formula & space group & system & theory & calculated lowest direct bandgap [eV] & experimental value \\
\hline
SnSi$_5$C$_6$ & P3m1 & under 15 GPa & HSE06@PBE & 3.470 & - \\
tetragonal ordered K₀.₅Li₀.₅HS & P4̄m2 & at 8 GPa & BLYP & 2.581 & - \\
Ga$_3$PAs$_2$ & P3m1 & - & DFT (PBEsol) & 0.774 & - \\
rock-salt PbSe & Fm-3m & at 4 GPa & DFT (PBE) & 0.195 & PbSe (rocksalt, Fm-3m) at ambient pressure: smallest direct gap = 0.29 eV (300 K) \\